amorphous InGaZnO4 (cooled at 270 K/ps), 13 O atoms (those within 4 Å of the defect) at an O vacancy (charge 0; the missing O was bonded to 1 In and 2 Zn; nearest metals Zn at 1.4 Å, In at 1.7 Å, Zn at 1.8 Å, In at 3.2 Å and Zn at 3.5 Å) / r²SCAN (remark: not checked against measurements; a learned potential made the glass; the structure isn't a minimum in HSE06) / average defect-induced change in the initial-state O 1s binding energy of the same atoms -0.03 eV